{"compound": "sinoite (disilicon dinitride oxide)", "system": "F on the O site (F_O), sublattice concentration 1/6", "method": "DFT-LDA", "remark": "doubtful: it includes the strain energy of another functional's geometry", "substitution energy E_sub [eV]": 4.0}
{"compound": "monoclinic BiSbS₃", "space_group": "Cm", "system": "isolated sheet, 2 layers thick", "method": "LAK", "remark": "doubtful", "conduction band minimum below the vacuum level [eV]": 4.9}
{"compound": "lonsdaleite (carbon)", "space_group": "P6₃/mmc", "system": "(101̄0) slab, film thickness: 4.4 Å, termination: H", "method": "revPBE", "remark": "doubtful: it includes the strain energy of another functional's geometry", "surface formation energy with respect to the bulk and H₂ molecules [J m⁻²]": -0.586}
{"compound": "InGa5P2As4", "space_group": "Pm", "system": "neutral Ga vacancy (site 3 of 5), 24-atom cell, from the pure elements", "method": "GGA-PBEsol", "remark": "doubtful", "formation energy E_f [eV]": 3.2}
{"compound": "trigonal ordered Zr₀.₅Ti₀.₅N", "space_group": "P3m1", "system": "Hf on the Zr site (Hf_Zr), sublattice concentration 1/9", "method": "GGA-PBE", "N(E) within ~0.4 eV of EF [states/eV per atom]": 0.292}
{"compound": "tetragonal zirconium dihydride", "system": "neutral Zr vacancy (V_Zr), supercell of 24 atoms", "method": "DFT-LDA", "N(E) within ~0.4 eV of EF [states/eV per atom]": 0.256}
{"compound": "orthorhombic molybdenum tetraboride (MoB₄)", "space_group": "Immm", "method": "GGA-PBE", "remark": "doubtful: it includes the strain energy of another functional's geometry", "ΔEf [eV atom⁻¹]": -0.2}
{"compound": "rhombohedral NaAgClBr(112̄0) slab", "space_group": "R3m", "system": "8.3 Å thick", "method": "GGA-PBE", "surface energy [J m⁻²]": 0.2}
{"compound": "monoclinic ordered Sn₀.₂₅Si₀.₇₅O₂", "space_group": "C2/m", "method": "GGA-PBEsol", "volume per atom [Å^3/atom]": 9}
{"compound": "cubic palladium (Pd)", "space_group": "Fm3̄m", "system": "(001) slab, 7.8 Å thick", "method": "SevenNet-0 (machine-learned potential)", "surface energy [J m⁻²]": 1.3, "measured": "Pd (fcc, Fm-3m): mean surface energy 2.1 J/m²"}
{"compound": "corundum-type In2O3", "space_group": "R-3c", "system": "(0001) surface, 9.7 Å film", "method": "TPSS", "conduction band minimum below the vacuum level [eV]": 4.7, "measured": "In2O3 (Ia-3): electron affinity 4.45 eV"}
{"compound": "rhombohedral ordered In₀.₅Ga₀.₅P₀.₅As₀.₅", "space_group": "R3m", "method": "PBEsol+D3(BJ)", "theoretical band-gap energy [eV]": 0.2}